Computed values

Pca2₁ HfO2 with Zr on 75% of cation sites, the dopants filling neighbouring cation planes one after another along b, stress-free Zr24Hf8O64 supercell, lowest-barrier unconstrained polarization reversal pathway found in 32 f.u. by r2SCAN+rVV10 -> volume per cation site (TS) 33.72 Å3, computed bandgap energy (at the transition state) 4.66 eV